DFT results

formula & symmetry & case & experiment & method & result \\
\hline
(1 1 0) Pd3Ti2 surface & Cmcm & 13.3 Å thick & - & HSE06 & density of states within about 0.2 eV of the Fermi level 0.547 states/eV per atom \\
VCu3SeS3 & R3m & - & - & r2SCAN & calculated band gap 1.12 eV \\
(0 1 0) Sn6CuLa2 surface & Amm2 & 6.7 Å thick & - & PBEsol & work function 3.99 eV \\
Ba2Cu3O5 & Immm & (010) surface, 7.9 Å film & - & BEEF-vdW & density of states within about 0.2 eV of the Fermi level 0.465 states/eV per atom \\
(1 1 0) InNiRuZr surface & F-43m & 6.7 Å thick & - & HSE12s & calculated band gap 0.00 eV \\
Cd8Hg2TeS3Se6 & Pm & - & - & PET-OMAD-S+D3(BJ) (machine-learned potential) & highest zone-centre vibration of the computed cell 289.0 cm⁻¹; energy of mixing from Cd4HgS2Se3 and Cd4HgTe2Se3 in the R3m structure 1.457 meV/atom \\
(1 1 0) Cu5YLa4 surface & P4/mmm & 10.0 Å thick & - & r2SCAN & density of states within about 0.2 eV of the Fermi level 0.919 states/eV per atom \\
TaWSi4 & P4/mmm & (110) surface, 9.1 Å film & - & PBEsol & calculated band gap 0.00 eV \\
Cd2HgS2Te & I-4m2 & - & - & PBEsol & bulk modulus 53 GPa \\
2H-CuYO2 & - & Ba-for-Y substitution, substituted fraction x = 1/8 & undoped CuYO2 (phase not stated): optical gap 3.5 eV & HSE06 & calculated widest gap near the Fermi level 3.996 eV; calculated gap between filled and empty levels 0.000 eV \\
(0 0 1) MnSbTe surface & P2_1/c & 5.9 Å thick & - & BEEF-vdW & work function 4.60 eV \\
Mn2Fe3Pd & C2/m & - & - & MACE-MPA-0 (machine-learned potential) & volume 12.4 Å³ per atom \\